DFT results

[r2SCAN] ScMg2Ru (P4mm): reflectance (λ = 450 nm) = 57 %, reflectance (λ = 550 nm) = 47 %, reflectance (λ = 633 nm) = 48 %, reflectance (λ = 650 nm) = 48 %